Computed values

rocksalt PbSe, Sb dopant on a Pb site (Sb_Pb), substitution level 1/16; PBEsol (remark: doubtful); substitutional energy: 0.78 eV
Hf4C3N [R-3m], neutral N-on-C antisite (N_C) (site 2 of 2), 32-site supercell; PBE; average outward displacement of the defect's nearest neighbors: 0.010 Å; largest atomic shift in the host crystal: 0.020 Å
HfZrN2 [P-6m2], (11-20) surface, 9.5 Å film; PET-OMat-S (machine-learned potential); surface energy per unit area: 1.93 J/m²
WTe2 [Pmn2_1], ultrathin sheet, 2 layers thick; optB88-vdW; density of states N(E) averaged over approximately EF ± 0.2 eV: 0.185 states/eV per atom
(10-10) WN surface [P6_3mc], slab thickness = 5.0 Å; PBE; electron work function: 4.94 eV; vs measured: WN (phase not stated): work function 5 eV
(101) Fe2B surface [I4/mcm], slab thickness = 4.8 Å; r2SCAN; total magnetic moment per atom: 1.66 μB per atom
Ta3NbO10 [Pm]; HSE06@PBE; computed maximum bandgap in the neighbourhood of the Fermi energy: 4.732 eV; computed energy separation between the highest filled and lowest empty states: 4.732 eV
CoFe [P-6m2]; PBE; density of states N(E) averaged over approximately EF ± 0.2 eV: 1.498 states/eV per atom; mean carrier speed at the Fermi energy: 2.254 10⁵ m/s; spin polarization ratio near the Fermi energy: -68.97 %; largest single-site spin moment (m_max): 2.450 μB; vs measured: CoFe (Pm-3m): ordered moment 2.9 μB (for Fe, ordered alloy, neutron diffraction and magnetometer)
(001) SrPtIn2 surface [Cmcm], slab thickness = 15.7 Å; PBEsol; electron work function: 3.96 eV
L21 Co2MnGa, neutral vacant Co site (Va_Co), 32-site supercell; PBEsol (remark: doubtful); total magnetization of the cell: 31.52 μB
Cu2Bi2Al2S3Cl8 [P6_3/m], ultrathin sheet, 1 ML; vdW-DF-C09; electron effective mass: 0.60 m₀
Hg2SSe [P3m1]; r2SCAN; unit cell dimension a: 4.279 Å; lattice parameter c: 14.01 Å
2H-WSSe [P6_3mc], ultrathin sheet, 1 ML; PBE+D3(BJ); direction-averaged hole mass mh (harmonic mean): 0.469 m₀
HfTiO4 [P2/c], (010) surface, 11.2 Å film; HSE06; computed E_gap: 4.85 eV; vs measured: HfTiO4 (orthorhombic, Pbcn): optical gap 3.42 eV (film, annealed, indirect allowed transition, XPS Hf:Ti 0.38:0.62, optical absorption)
(100) TiPtSiGe surface [Pmn2_1], slab thickness = 5.4 Å; PBEsol (remark: doubtful: it includes the strain energy of another functional's geometry); surface energy per unit area: 1.74 J/m²
HfZrS4 [Cmmm]; LDA; computed E_gap: 0.26 eV